Within r2SCAN + spin-orbit coupling, Al8SiO14 in No. 26 is found to have a spin-orbit-induced spin splitting in the valence band of 1 meV and a CB spin splitting of 0.00 meV. La4Cu in I4/m was studied in r2SCAN, where its shear modulus equals 16.9 GPa, its E equals 42.7 GPa, its Poisson's ratio σ equals 0.26, its calculated density equals 6.29 g/cc, its bulk modulus −V(∂P/∂V) equals 29.5 GPa and its universal elastic anisotropy (AU) equals 0.27.